First-principles data

Formula  System  Theory  Remark  Result
baddeleyite-type hafnium oxide  rhodium on the hafnium site (RhHf), in its lowest form at each charge  r2SCAN meta-GGA  the supercell may bias an open shell's anisotropy; not checked against measurements  rate of change of formation energy with (001) in-plane biaxial tensile strain at charge 0 107 meV/%; strain derivative of the defect formation energy under uniaxial tension along [100], charge state 0 -2 meV/%
α-alumina  magnesium on the aluminum site (MgAl), in its lowest form at each charge  HSEsol  the supercell may bias an open shell's anisotropy; not checked against measurements  rate of change of formation energy with (001) in-plane biaxial tensile strain at charge 0 -156 meV/%; minimum ∂E_form/∂ε over orientations, uniaxial tension along [100] with lateral relaxation, charge state 0 -56 meV/%; dE_f/dε for uniaxial stress ∥ [100] (ε > 0 in tension, q = 0, max. over orientations) -55 meV/%